DFT results

compound  space group  system  method  result  lab value
SrSn3Sb4  Pnma, #62  -  r²SCAN+rVV10  magnetic moment per atom 0.0 μB per atom  -
Pd4Pb (100) surface  I4/m, #87  -  r2SCAN  work function 4.5 eV  -
Mg6Cd6Sn12P23H  P1, #1  -  HSEsol  theoretical energy gap 1.7 eV  -
diamond (C)  -  -  r2SCAN  density 3.54 g/cc; formation energy with respect to competing phases 113 meV per atom; atomization energy per atom 7.50 eV per atom  density 3.51 g/cm³ (cubic), cohesive energy 170.9 kcal/mol (diamond, heat of sublimation)
HfMo6S14I4Br2Cl6  C2, #5  -  HSE06  theoretical energy gap 2.8 eV  -
Ni2GaGe2  P3m1, #156  -  r2SCAN  formation energy -0.1 eV per atom  -
GaAlO3  R-3, #148  -  HSE06 with spin-orbit coupling  ΔEg (smallest vertical gap minus band gap, HSE06 with SOC) 0.13 eV; HSE06 band gap reduction due to spin-orbit coupling 0.00 eV  -
Cs3NaCu2Te2S  Cmcm, #63  -  r²SCANh  mean atomic volume 43 A^3/atom  -
ScZrGe2  I41md, #109  -  r²SCAN+rVV10  rigidity modulus 68 GPa; E-modulus 170 GPa  -
Ba2ScSbO3  P4/nmm  (201) surface  r²SCAN+rVV10  surface formation energy 0.7 J/m2  -
GaAl6Sb7  R3, #146  -  r²SCAN+rVV10  bulk modulus B 57 GPa  -
YNb2Pd9  I4/mmm, #139  -  r2SCAN  theoretical energy gap 0.0 eV  -
ordered Cd0.5Zn0.5Se0.5S0.5  Pca21, #29  -  r²SCAN+rVV10  formation energy -0.8 eV per atom  -
CsCo24Ge26  Pm, #6  -  r2SCAN  density 7.16 g/cc; formation energy with respect to competing phases 100 meV per atom; atomization energy per atom 4.23 eV per atom; total density of states (TDOS) at EF 0.13 per eV per atom  -
Ta2FeOsAl2  Cmcm, #63  -  r2SCAN  formation energy -0.4 eV per atom  -
HgIn4Te7  C2  -  HSE06  theoretical minimum direct band gap 1.24 eV; theoretical energy gap including spin-orbit interaction 1.02 eV  -
Cu6Al7GeO15(OH)  Pm, #6  -  r²SCAN+U+rVV10  rigidity modulus 47 GPa; E-modulus 124 GPa  -
Ca10AgO2(PO4)6  P-3, #147  -  HSE06  theoretical energy gap 1.5 eV  -
LaSc18Hf5N24  P-3m1  -  r2SCAN  surface energy γ of the lowest-energy face in its most stable termination 1.26 J/m2; work function of the most stable termination of the lowest-energy surface 1.90 eV  -
ordered SrGe0.25Si0.75O4H2  P1, #1  -  HSE06  theoretical energy gap 6.6 eV  -
SrMg2As2  P-3m1, #164  -  r²SCAN, without spin-orbit coupling, averaged at 300 K, over all directions  average hole effective mass 0.63 m_e  -
FrMgSb  P63/mmc, #194  -  r2SCAN  mean atomic volume 43 A^3/atom  -
Ti14W4B4C17  P-3m1, #164  -  r2SCAN  magnetic moment per atom 0.0 μB per atom  -
NbAs  Pmmn  -  PBEsol  magnetic moment per atom 0.0 μB per atom  -